Computed values

monoclinic PbMoO4 in P2_1/c
functional: r²SCAN, intrinsic part, bands filled at 300 K
spin Hall conductivity σ_SH from the r2SCAN meta-GGA: -2 ħ/e S/cm
r2SCAN spin Hall conductivity with spin polarization parallel to the spin current: 0 ħ/e S/cm

monoclinic V4NiB4 in C2/m, (20-1) facet, nonmagnetic calculation
functional: r2SCAN
surface energy per unit area: 3.62 J/m²

monoclinic Zr3TaO3NS4 in P2_1
functional: r²SCANh
calculated minimum direct band gap: 3.35 eV
calculated band gap including spin-orbit coupling: 2.99 eV
volumetric mass density: 5.87 g/cc
E_hull (compound itself excluded from the hull): 41 meV per atom

tetragonal Pb8MnTi7O24 in P4mm
functional: r2SCAN
shear elastic modulus: 45 GPa
modulus of elasticity in tension: 112 GPa

trigonal Ta4MoSe10 in P-3m1
functional: r²SCAN+rVV10
remark: the magnetic order is undecided
net magnetization: 0.11 μB per atom

AlVO4 in P-1
functional: r²SCAN+rVV10
atomic volume: 11.7 Å³/atom

triclinic Nd2Zr3O9 in P-1, start: r²SCAN
functional: G0W0 from r²SCAN
remark: 4f levels left out
minimum over k of E_c(k) − E_v(k) in r2SCAN-based G0W0: 5.79 eV
r2SCAN-based G0W0 direct–fundamental gap difference: 0.16 eV

cubic Li3Cd in Pm-3m
functional: r²SCAN, for the best-conducting or the mean polarisation
lowest plasmon energy for the most conductive or the average polarisation: 8.41 eV

orthorhombic Ti2MoGeC in Cmcm
functional: PBEsol
net magnetization: 0.00 μB per atom

trigonal KGa5SnP6 in P3m1
functional: HSE06
atomic volume: 22.6 Å³/atom

rhombohedral Sc5MgB4N4 in R-3m
functional: r2SCAN
atomic volume: 10.8 Å³/atom

hexagonal Ti3Ta2Ge3 in P6_3/mcm
functional: r2SCAN
pressure derivative of the highest zone-centre vibrational frequency: 3.50 cm⁻¹ per GPa
Grüneisen constant of the highest-wavenumber vibration at the Brillouin zone centre: 1.68
pressure coefficient of the highest-frequency Raman mode: 3.39 cm⁻¹ per GPa
lowest mode Grüneisen parameter among Γ-point phonons above 50 cm⁻¹: 0.09
bulk modulus B under hydrostatic conditions: 156 GPa
frequency of the highest optical mode at q = 0 neglecting LO–TO splitting: 327 cm^-1

orthorhombic NbCu3 in Cmcm
functional: r2SCAN
volumetric mass density: 9.00 g/cc
E_hull (compound itself excluded from the hull): 38 meV per atom
cohesive energy of the solid: 4.51 eV/atom
total density of states (TDOS) at E_F: 0.45 per eV per atom

triclinic Ta5Fe6GeSb4 in P1
functional: r²SCAN+DMFT at 600 K with a fixed double counting, paramagnetic, with an assumed rate for phonons
DMFT resistivity at 600 K: 2822 uOhm cm

Cu2TiTe4 in I-42m
functional: r²SCAN+rVV10
ΔE_f: -0.27 eV/atom

cubic LiNbCoIn in F-43m
functional: r2SCAN
volumetric mass density: 7.90 g/cc
E_hull (compound itself excluded from the hull): 117 meV per atom

Li3BiTe in I4/mmm
functional: r²SCAN+rVV10
bulk modulus K: 32 GPa

tetragonal Cd5GeAs2S4 in P-4m2
functional: r2SCAN
volumetric mass density: 4.97 g/cc
E_hull (compound itself excluded from the hull): 32 meV per atom
cohesive energy of the solid: 2.79 eV/atom
total density of states (TDOS) at E_F: 0.01 per eV per atom

orthorhombic CsAgCuTaTe4 in Ama2, temperature: 300
functional: HSE06
lattice part of the thermal conductivity parallel to c at 300 K (Boltzmann transport theory, HSE06 hybrid DFT): 0.35 W/(m K)

orthorhombic CsFe4Te4 in Cmmm
functional: r2SCAN
net magnetization: 0.00 μB per atom

monoclinic Ag2Ga2Te3Se in C2
functional: HSE06
calculated band-gap energy: 1.26 eV

monoclinic W2P4TeSe3 in Pm, wavelength: 630, thickness: 500, diameter: 5, bias: 0, gap: HSE06, bands: semilocal
functional: AMSET (on r²SCAN's bands)
μ_e in the photodiode: 306.0 cm2/V·s
hole mobility in the photodiode: 151.5 cm2/V·s

orthorhombic InTeI in Pmmn
functional: optB86b-vdW
calculated band-gap energy: 0.00 eV

tetragonal Cu2GaBS4 in I-4, (102) facet
functional: r2SCAN
surface energy per unit area: 0.54 J/m²

gamma-Y2Si2O7, (001) facet
functional: r2SCAN
surface energy per unit area: 1.40 J/m²

Sc7Ni2Ga in Cmc21
functional: r2SCAN
shear elastic modulus: 24 GPa
modulus of elasticity in tension: 65 GPa

orthorhombic LaZn10Al2 in Fmmm
functional: r2SCAN
net magnetization: 0.00 μB per atom

tetragonal Li2SrSiTe4 in I-42m
functional: r²SCAN+rVV10
volumetric mass density: 4.48 g/cc
E_hull (compound itself excluded from the hull): -3 meV per atom
cohesive energy of the solid: 3.50 eV/atom

triclinic Pt4Ge3Sb2Te3 in P-1
functional: r²SCAN+rVV10
atomic volume: 21.6 Å³/atom

tetragonal TiMo7 in P4/mmm
functional: r2SCAN
net magnetization: 0.00 μB per atom

AgGeSbO5 in Pna21
functional: r²SCAN+rVV10
net magnetization: 0.00 μB per atom

tetragonal Cs3RbPb2Si2 in P-42c, temperature: 300
functional: r2SCAN
κ_L,c(300 K) from DFT (r2SCAN) + phonon BTE: 0.13 W/(m K)